Calculated properties

Task: estimate the rev-vdW-DF2 result for SiHCl2 adsorbed on Co/Si-terminated CoSi(100) precovered with 13.7 Si per nm² (1.17 nm² cell).
Answer: shortest Si(adsorbate)–Si(surface) bond length 2.34 Å, d_Cl–Si of the adsorbed species 2.07 Å and d_Si–H of the adsorbed species 1.49 Å

Task: estimate the rev-vdW-DF2 result for SiH2CH3 adsorbed on Si-terminated C54-TiSi2(111) precovered with 10.3 Cl per nm² (1.36 nm² cell) (remark: the surface itself rearranges; the layer rearranges into a lower form than its reference; the layer has a lower arrangement that the search missed; may include a further rebuilding of the surface).
Answer: shortest Si(adsorbate)–Si(surface) bond length 2.48 Å, minimum adsorbate–surface Si–Ti distance 2.52 Å, minimum adsorbate–surface H–Ti distance 1.85 Å, minimum adsorbate–surface H–Si distance 1.76 Å, d_C–H of the adsorbed species 1.10 Å and d_C–Si of the adsorbed species 1.87 Å